When an O atom (neighbours In at 2.06 Å (which has 5 O), In at 2.14 Å (5 O), In at 2.14 Å (5 O)) in non-crystalline In-Ga oxide of metal composition In:Ga = 3:1 (pristine, quenched model 8, 1 eV broadening, energies calibrated against the measured ZnO peak) is calculated with r²SCAN with a full core hole (remark: such values missed their lab check; a learned potential made the glass), the O K-edge XAS peak position (5th of 5 peaks) is 546.6 eV.
When a Zn atom (bonded to 3 O; to 4 O without the defect; 1.59 Å from the defect) at an O vacancy with one H 2.9 Å away (charge -1; as H on metal; the missing O was bonded to 4 Zn; the metals nearest to the vacant site are Zn at 1.5 Å, Zn at 1.6 Å, Zn at 1.8 Å, Zn at 2.3 Å and Zn at 3.2 Å) in amorphous In-Zn oxide (In:Zn = 1:2) is calculated with r2SCAN (remark: such values missed their lab check; a learned potential made the glass; it may ionize in a larger cell; metals trap two of the electrons, and in HSE06 such forms are almost never as stable as charge +1), the ⁶⁷Zn NQCC (C_Q) is -16.5 MHz and the asymmetry parameter η of the electric field gradient tensor is 0.21.
When an ordered monolayer of the amine C10H6F17N (R-NH2 → RNH2*, R = 1H,1H,2H,2H-perfluorodecyl) on bare ZnO(10-10) in the wurtzite structure (1-molecule cell, 1.99 molecules/nm²) is calculated with rev-vdW-DF2 (remark: this kind of calculation missed its lab check), the SAM thickness (uncoated surface's top atom to molecules' top atom, H atoms excluded) is 8.9 Å.
When Fe on Al's site in wurtzite AlN in P63mc (charge +1, spin 2, about C3v symmetry, nucleus: Al with 4 N at 1.87 to 1.90 Å, 3.14 Å from the atom with the most spin, mean of 6 alike) is calculated with PBEsol on HSE06 geometries (remark: the isotropic part lacks core polarization), the isotropic hyperfine parameter a for ²⁷Al is 5.30 MHz and the axial part b of the aluminum-27 hyperfine interaction (A∥ = A_iso + 2b) is 0.93 MHz.
We ran DLPNO-CCSD(T)/CBS//B3LYP-D4 plus ωB97M-V/SMD solvation on the F⁻-assisted Si–O hydrolysis step in the aqueous etching of SiO2 (modeled by the SiF3-OSiH3 cluster) (3 additional explicit H₂O, etchant at 1 mol L⁻¹, alternative pathway (associative) rather than the lowest found) (remark: this method missed its lab check; rough, as a constrained structure stands in for a saddle) and found that its Gibbs free energy barrier at 25 °C (largest rise from the reactants or any preceding minimum) is 43.2 kJ mol⁻¹.
When H2O adsorbed on Rh(211) precovered with 1.7 (Cp) per nm² (1.78 nm² cell) is calculated with rev-vdW-DF2 (remark: the search may have missed a lower arrangement of the layer), the sum of net atomic Bader charges over the adsorbate is 0.01 e, the ΔΦ (after minus before adsorption) is 0.01 eV and the upper end of the adsorbate's harmonic vibrational spectrum is 3511 cm^-1.
We ran LAK on r²SCAN geometries on a Ga atom (bonded to 4 O; 1.82 Å from the defect) at an O vacancy (charge +2; the missing O was bonded to 2 Ga and 2 Zn; nearest metals Ga at 1.8 Å, Ga at 2.0 Å, Zn at 2.1 Å, Zn at 2.6 Å and Zn at 3.4 Å) in amorphous Ga-Zn oxide (Ga:Zn = 1:1) (remark: such values missed their lab check; a learned potential made the glass) and found that its ⁷¹Ga C_Q is 12.3 MHz.
When the reaction Si-O + H2 → Si-H + H-O of one molecule with one Si-O bond in amorphous-phase Al2SiO5 (attack on the Si of one SiO4 unit, at a 1.61 Å bond selected for a low-lying product, leaving O shared by 1 Si and 1 Al at an angle of 113°) is calculated with r²SCAN on r²SCAN+rVV10 geometries (remark: barely checked against measurements; a learned potential made the glass; other bonds change too; probably about 0.2 eV too low, to judge by coupled cluster on molecules; the search is unsure in glasses with a metal; the highest of 2 saddles), the saddle-point energy (isolated molecule + pristine glass taken as zero) is 1.78 eV and the E_TS − E(lowest state of the molecule beside the bond) is 1.85 eV.
We ran r²SCAN molecular dynamics on one impact of a neutral 50 eV Ar atom on (2×1)-reconstructed silicon (100) surface with one bromine atom bonded to each dimer atom (incident at 30° from the normal, on a line that passes 1.73 Å from Br 2.1 Å above the top and 1.54 Å from Si 1.2 Å below the top, slab at 0 K, depths below the host's highest atom, negative above it) (remark: one trajectory, not a mean) and found that its nearest-neighbor distance of the projectile at t = 0.8 fs is 3.88 Å, its nearest-neighbor distance of the projectile at t = 5 fs is 3.36 Å, its nearest-neighbor distance of the projectile at t = 9.2 fs is 2.85 Å, its nearest-neighbor distance of the projectile at t = 13.4 fs is 2.37 Å, its nearest-neighbor distance of the projectile at t = 17.8 fs is 2.00 Å and its nearest-neighbor distance of the projectile at t = 22.6 fs is 1.86 Å.
We ran r2SCAN on the screw-oriented perfect dislocation in InP in F-43m (Burgers vector 1/2⟨110⟩, line along ⟨110⟩, core structure: shuffle set, in the middle of a six-membered ring, dipole array with cores 20 Å apart) (remark: not checked against measurements) and found that its min. core bond angle is 90 °, its largest bond angle in the core is 133 °, its minimum relative change in atomic Voronoi volume at the dislocation core, relative to bulk is -3.0 % and its max. ΔV/V_bulk of the atomic Voronoi cells at the core is 1.0 %.
We ran G0W0@ωB97X-D3(BJ)//ωB97X-D3(BJ) on gaseous CoCp2 (name: bis(cyclopentadienyl)cobalt) (remark: not checked against measurements; a ground state's spin is unsure) and found that its binding energy of the occupied level numbered 19 from the HOMO, degenerate sets counted once is 13.8 eV, its binding energy of the occupied level numbered 20 from the HOMO, degenerate sets counted once is 17.3 eV, its binding energy of the occupied level numbered 21 from the HOMO, degenerate sets counted once is 17.5 eV, its binding energy of the occupied level numbered 22 from the HOMO, degenerate sets counted once is 17.8 eV, its binding energy of the occupied level numbered 23 from the HOMO, degenerate sets counted once is 22.4 eV and its binding energy of the occupied level numbered 24 from the HOMO, degenerate sets counted once is 26.9 eV.
We ran r²SCAN+rVV10 on Ti(OiPr)4 adsorbed on bare Pt(111) (0.60 intact molecules per nm²) (remark: the program warned about an electronic state) and found that its deformation energy of the substrate is 0.10 eV, its deformation energy of the adsorbate is 2.18 eV, its adsorbate-surface interaction energy E_int at the adsorbed geometry is -4.86 eV and its non-local van der Waals contribution to the adsorption energy is -1.53 eV.
We ran rev-vdW-DF2 on the reaction Ti(N(CH3)2)3(Cp)* → Ti(CH3NCH2)(N(CH3)2)2(Cp)* + H* on Si-terminated C54-TiSi2(111) precovered with 13.2 H per nm² (in-plane cell area 1.82 nm²) (remark: this method missed its lab check on clean surfaces' barriers; the layer has a lower arrangement that the search missed; the surface itself rearranges; counts from the reactant's rearranged layer; the top may be too high, as its layer is in a higher form than the reactant's; the search may have missed a lower arrangement of the layer; may include a further rebuilding of the surface; no saddle, and the path may rise further) and found that its highest energy on the proposed pathway, relative to the vapor-phase reactant is 0.39 eV.
When the antipolar Pbca phase of ZrO2 with Na substituted on 6.25% of the cation sites and 4.69% of the O sites vacant for charge compensation (zero pressure, one Zr30Na2O61 SQS) is calculated with LDA (remark: not checked against measurements), the ΔE vs. Pca2_1 is -23.4 meV per formula unit.
We ran HISS on V_O + H near the Si4O5N2/Si(001) interface (0.6 Å from interface 2 on the Si side) (remark: one site in one model; a nearby site is lower; a lower state of another sort isn't counted; the same calculation in HSE06 missed its lab check) and found that its Fermi energy relative to the Si VBM at which charge states +1 and 0 are equally stable is 0.72 eV.
When the reaction AlCl3* → AlCl2* + Cl* on Al/Sc-terminated Al3Sc(111) precovered with 2.5 (MeCp) per nm² (in-plane cell area 2.03 nm²) is calculated with r²SCAN+rVV10//rev-vdW-DF2 (remark: the same calculation in rev-vdW-DF2 missed its lab check on clean surfaces' barriers; the saddle has no imaginary mode on a rigid slab; the surface itself rearranges; the layer rearranges into a higher form than its reference, and a lower one may exist; may include a further rebuilding of the surface), the E_TS − E(gas-phase reactant) is -1.44 eV.
We ran HSE06 on a Ga atom (bonded to 4 O at 1.83 to 1.90 Å; 2.4 Å from the defect's centre; 6.0 Å into the amorphous InGaZnO4 from the other interface) at an O vacancy with added H (charge +3; 6.3 Å into the amorphous InGaZnO4 from the interface) in a stack of amorphous InGaZnO4 capped with amorphous SiO2 (remark: one small model of the interface; includes a wider rearrangement of the stack; an unsure alignment; atoms move off their sites; the passivant doesn't stay bonded at the defect) and found that its q_Ga (IAO, ground state) is 1.04 e.
We ran r2SCAN on a Ga atom (neighbours O at 1.82, 1.85, 1.85 and 1.91 Å; nearest metal Ga at 2.87 Å; 2.93 Å from the defect) at an O vacancy (charge +2; the missing O was bonded to 2 Ga; nearest metals Ga at 2.5 Å, Ga at 2.9 Å, Ga at 3.2 Å, Ga at 3.4 Å and Ga at 3.6 Å) in Ga2O3 with an amorphous structure (remark: such values missed their lab check; a learned potential made the glass; includes a lasting rearrangement of the glass) and found that its ⁷¹Ga C_Q is 26.6 MHz and its asymmetry parameter η of the electric field gradient tensor is 0.76.
When an O atom (bonded to 1 Ga and 2 Zn at 1.85 to 1.93 Å) in non-crystalline Ga-Zn oxide of metal composition Ga:Zn = 1:5 (pristine, quenched model 4) is calculated with HSE06 on r²SCAN geometries (remark: such values missed their lab check; a learned potential made the glass), the nuclear quadrupole coupling constant C_Q of ¹⁷O is 4.47 MHz.
When Si-N bond breaking in silicon nitride (modeled by the cluster Si(NH2)(OH)2-N(SiH3)2) by an aqueous etchant of HF plus HCl (microsolvated by 3 additional H2O, c(preassociated etchant) = 1 mol/L, associative path) is calculated with ωB97M-V/SMD//B3LYP-D4 (remark: this method missed its lab check), the Gibbs energy change ΔG for forming the prereaction complex from the separated reactants at 25 °C is -28.6 kJ mol⁻¹, the relative Gibbs energy of TS1 (Si-F formation, 25 °C, separated reactants taken as zero) is -8.5 kJ mol⁻¹, the ΔG of the first intermediate (adduct) vs. separated reactants at 25 °C is -41.6 kJ mol⁻¹, the relative Gibbs energy of TS2 (hydrogen transfer, 25 °C, separated reactants as zero) is -18.5 kJ mol⁻¹, the Gibbs free energy change from the separated reactants to the second intermediate, an adduct, at 25 °C is -56.4 kJ mol⁻¹ and the Gibbs free energy of TS3 (Si-N bond cleavage) relative to the separated reactants at 25 °C is -46.2 kJ mol⁻¹.
When a 4-atom Mo cluster on bare monoclinic WO3(001) (lowest form found, unreacted with the surface) is calculated with rev-vdW-DF2 (remark: the same calculation in r2SCAN+rVV10 missed its lab check; an atom lies within the surface; may include a change of the surface itself; includes a change of depth between the clusters; rests on an intact structure that is metastable against reacting with the surface), the E_detach (one atom to an isolated adatom) is -0.10 eV.
We ran RPBE//rev-vdW-DF2 on the reaction cyclo[CH(CH3)CH2N(CH3)2SiHO]* → SiHN(CH2CH(CH3)(O))(CH3)2* on Ni(111) and found that its E_a from the adsorbed reactant is 1.61 eV.
We ran r²SCAN+rVV10 on a shorted capacitor of tetragonal (P4mm) KNbO3 (001) between VN(001) electrodes (17 cation planes thick, ending in KO, rock-salt VN strained to fit the film, started as one domain, polarity named as it started) (remark: not checked against measurements; the film split into two opposed domains, so its polarization and field are only means; carriers spilled into the film in r2SCAN+rVV10, so barriers and fields reflect a pinned band edge, not the interface; rough, as the potential in the film isn't linear) and found that its dielectric displacement at the film centre is 4.9 μC cm⁻².
When the band of the rock of CH2 bonded to C and Si (mixed with the rock of CH3 bonded to C; rock of CH2 bonded to two C; one mode per cell) at the reacting site before the step O-H* + O-Si(nPr)Cl2* → (O)2Si(nPr)Cl* + HCl (earlier: Si(nPr)Cl3 binds at O-H and loses Cl as HCl) on amorphous SiO2 with 4.1 OH per nm² (1.5 nm² cell) is calculated with r²SCAN+rVV10 (remark: such values missed their lab check in r2SCAN+rVV10; one small patch, and a learned potential made the glass), the harmonic wavenumber is 811 cm^-1 and the harmonic frequency ω of the deuterated analog (D for H) is 604 cm^-1.